Calculated properties

ZrTe₂ (P-3m1, no. 164), ultrathin sheet, 4 ML
functional: LDA
DOS near E_F (about ±0.2 eV): 0.345 states/eV per atom

HfPd2 (I4/mmm)
functional: PBEsol
DOS near E_F (about ±0.2 eV): 0.625 states/eV per atom